Formula; Space group; System; Method; Remark; Result
Ca2 F1 P1; Pmmn, #59; +1% biaxial strain in the (001) plane; rVV10; -; "energy difference ΔE with respect to the unstrained lattice 1.282 meV atom⁻¹; mean in-plane stress (negative in compression) 1.029 GPa"
As1 Au1 Si1; R3m, #160; +1.5% uniaxial strain along [11-20]; r2SCAN+SOC; -; "energy difference ΔE with respect to the unstrained lattice 1.567 meV atom⁻¹; σ_uniaxial (tensile > 0) 1.466 GPa"
SeS2 (selenium disulfide); C2, #5; +1.5% uniaxial strain along [010], other dimensions held; rev-vdW-DF2; doubtful: it relaxed to a cell whose proportions differ from the given one's by over 8%; "energy difference ΔE with respect to the unstrained lattice 0.276 meV atom⁻¹; σ_uniaxial (tensile > 0) 0.282 GPa"
CsIF6 (cesium hexafluoroiodate(V)); R-3, #148; +1% biaxial strain in the (10-10) plane; PET-MAD-S 1.6 (machine-learned potential); -; "energy difference ΔE with respect to the unstrained lattice 0.374 meV atom⁻¹; mean in-plane stress (negative in compression) 0.310 GPa"
Al1 Cu1 Se4 Sn1; I-4, #82; +2% biaxial strain in the (001) plane, other dimensions held; DFT-PBEsol; -; "energy difference ΔE with respect to the unstrained lattice 4.638 meV atom⁻¹; mean in-plane stress (negative in compression) 1.455 GPa"
C1 Cl1 O2 Pb1; C2/m, #12; +2% biaxial strain in the (010) plane; DFT-r2SCAN; -; "energy difference ΔE with respect to the unstrained lattice 2.704 meV atom⁻¹; mean in-plane stress (negative in compression) 1.186 GPa"
BaNiO3 (barium nickelate); P63mc, #186; +3% uniaxial strain along [11-20], other dimensions held; PET-OMat-S (machine-learned potential); -; "energy difference ΔE with respect to the unstrained lattice 5.469 meV atom⁻¹; σ_uniaxial (tensile > 0) 4.039 GPa"
montroydite (mercuric oxide); Pnma, #62; +2% biaxial strain in the (001) plane, other dimensions held; r2SCAN+D3(BJ); doubtful: two programs disagree under rVV10; energy difference ΔE with respect to the unstrained lattice 4.935 meV atom⁻¹